First-principles data

## Si₃N₄/Si(001), Si atom (bonded to 1 N at 1.78 Å and 3 Si at 2.36 to 2.55 Å; 2.5 Å from the defect's centre; 1.5 Å into the Si from the interface) at a Si vacancy (charge -1; spin moment 1 μB; 3.8 Å into the Si from the interface) in a stack
PBEsol ΔSCF on HSE06 geometries results
remark: atoms' shifts narrowly missed their lab check; one small model of the interface; the mean of any spin-split line; atoms move off their sites; the frozen core made Si's shifts 12% too large in test molecules
binding-energy shift of the Si 2p photoemission line from its mean position in the defect-free Si interior: 0.15 eV

## amorphous Ta3N5, one H2 molecule
PBE0-D3(BJ) on r²SCAN+rVV10 geometries results
remark: not checked against measurements; a learned potential made the glass; for the intact gas, which may also react with the glass
solution energy E_sol at the lowest-energy site (gas-phase reference, negative = bound, median over 5 simulation cells): 0.09 eV

## borophosphosilicate glass with three B and two P to 14 Si (modelled as Si28B6P4O75), reaction P-O + CH3OH → P-OCH3 + H-O of one molecule with one P-O bond, at one 1.57 Å bond picked for a low product, with the attacked P bonded to 4 O, and the leaving O to 1 P and 1 Si at an angle of 151° to the bond, in the product
r²SCAN+rVV10 results
remark: the glass is a bond-switching model
separation between the P under attack and the departing O: 3.18 Å
interatomic distance from the attacked P center to the O of the reacting molecule: 1.56 Å
separation between the incoming molecule's O and the transferred H: 3.91 Å
d(O_leaving–H_transferred): 0.99 Å

## clean CoSi₂(111) (Si-Co-Si trilayer at the surface) after uptake of 0.9 N/nm², in-plane supercell area: 1.10 nm2
r²SCAN+rVV10 results
remark: a rebuilt layer, which a real surface needn't reach; from a provisional projection; r2SCAN+rVV10's magnetism here may be an artefact
mean ICOHP in the starting surface of the cobalt–silicon back bonds that remain intact, surface Co subsequently bonded to 1 added N: -1.95 eV
average Co-Si back-bond ICOHP after surface modification (unbroken bonds, surface Co with 1 added N): -2.26 eV

## hydroxylated (001) surface of anatase TiO₂ with 4.7 terminal OH groups per nm², surface Ti atom (bonded to 5 O, and to O of the adsorbate; 1.6 Å below the adsorbate-free surface's top heavy atom) beside the adsorbed product of the step O-Ti(NMe2)3* + O3 → O-Ti(NMe2)2(NMeCH2-OOOH)* (earlier: Ti(NMe2)4 binds at O-H and loses NMe2 as HNMe2), 0.78 nm⁻² coverage
r²SCAN on r²SCAN+rVV10 geometries results
remark: the real surface's full reconstruction is left out; the product may have lower forms; less sure, as electrons probably drifted into a level that the hole pulls down
net Bader charge of the core-ionized titanium atom, core-hole charge included: 2.09 e

## PtCl₂(CO)₂ adsorbed on Si-terminated PtSi(011) (axes b < a < c) precovered with 5.7 I per nm², periodic surface cell of 1.58 square nanometres
r²SCAN+rVV10//rev-vdW-DF2 results
remark: the same calculation in rev-vdW-DF2 missed its lab check on clean surfaces; the surface itself rearranges; it may split as it lands; a pose with a barely broken bond is lower; an adsorbed state may be short-lived; the clean surface was searched harder than the layer; it binds differently on the clean surface
E_ads − E_ads(clean surface), positive if weaker: 1.41 eV

## zircon-type O₄SiZr, Be substitutional on Zr (Be_Zr)
HSE06 results
remark: a charge may not be stable; the host's gap may be too narrow
(3+/2+) defect level above the top of the valence band: 0.22 eV
(3+/2+) defect level below the bottom of the conduction band: 6.24 eV

## WC in P-6m2, dissolved Fe, rich limits set by the pure elements or spontaneous vacancies, ignoring other compounds
PBEsol on r²SCAN geometries results
remark: the same calculation in r2SCAN missed its lab check
equilibrium Ea for W-vacancy-assisted diffusion from the ground-state site, W-rich: 10.37 eV
activation energy for W-vacancy-mediated diffusion at equilibrium under C-rich conditions, referenced to the most stable site: 9.88 eV

## IrSi in Pnma, Br migration by the interstitial mechanism, at rest Br takes a site of Si and pushes that atom out
r2SCAN results
remark: not checked against measurements; the lowest interstitial has a host atom off its site, which may take a high barrier to reach; the small cell strains the interstitial, raising its energy; the small cell strains the saddle, raising its energy
Em (3D diffusion, without ZPE): 1.65 eV
Em (3D diffusion, with ZPE): 1.64 eV

## H₂(ads) on (Al,Ir)-terminated IrAl(110) with Cl preadsorbed at 8.8 nm⁻², periodic surface cell of 1.02 square nanometres
rev-vdW-DF2 results
remark: this method missed its lab check on clean surfaces; it may split as it lands
E_ads − E_ads(clean surface), positive if weaker: -0.01 eV

## zinc-blende GaSb in F-43m, S on Sb's site, charge +1, Td symmetry
RPBE at r²SCAN's lattice results
mean bond length d_S–Ga from the defect S to its 4 nearest Ga atoms (64-atom host supercell, 1×1×1 k-mesh): 2.548 Å

## monolayer of MoS2, then modified (S replaced by 2 O: 5.7 per nm²), recoil ejection of SO3 from the surface, kick along the outward normal to the group SO3 as a whole with ligands that it shared with its neighbours, which has 1 S-O and 1 O-Mo bonds to the surface and whose S lies 0.71 Å below the highest atom, 1.40 nm² cell at 0 K, one trajectory after a recoil of 2.007 eV
r²SCAN molecular dynamics results
remark: may be off, as the trajectory didn't conserve energy well
maximum slab-atom displacement d_max as the SO₃ clears the surface: 0.86 Å

## InGaZnO₄ (R3m) doped with tungsten to 7.7×10²⁰ atoms/cm³ (6.25% of the gallium sites), separate-layer Ga and Zn ordering, periodic doping with neutral dopants, undoped r2SCAN lattice constants kept, 3m site
r2SCAN results
remark: not checked against measurements; another form is close in energy, and other methods may prefer it
average linear lattice expansion if the cell were free to relax: 0.301 %
lattice strain parallel to c on releasing the cell constraint: 0.229 %
eigenstrain perpendicular to the c axis: 0.337 %
doping-induced linear strain coefficient β (ε = βN): 3.93 Å³
calculated strain-induced band-gap shift (dopant lattice strain only): -0.033 eV

## bare Ir(111), band of the antisymmetric C-H stretch of CH2 bonded to C and Ir (one mode per cell) at the reacting site before the step ZnEt* → Zn* + Et* (earlier: ZnEt2 dissociates at its bond to Et), 1.0 nm² cell
rev-vdW-DF2 results
remark: not checked against measurements
IIR per cell (E ⊥ surface): 0.0 km/mol

## Si(111), with one OH on each top Si atom, surface O atom (bonded to H and Si, and to Hf of the adsorbate; level with the adsorbate-free surface's top heavy atom; one of 2 alike) beside intact adsorbed HfCl4, coverage 0.87 per nm²
HSE06 ΔSCF on r²SCAN+rVV10 geometries results
remark: its lab check passed, but had no case like this; an idealized termination
BE(O 1s) relative to E_vac of the surface prior to adsorption (single-line experimental calibration): 537.16 eV

## O-deficient Mg-doped monoclinic ZrO₂ (P21/c), 3.12% of cations replaced by Mg, 1.56% of O sites vacant to balance the dopant and 1.56% more vacant and uncompensated, fully relaxed Zr₃₁MgO₆₂ supercell, one special quasi-random structure
r²SCAN+rVV10 results
mean BEC of Mg: 2.35 e
mean BEC of Zr: 5.20 e
mean BEC of O: -2.64 e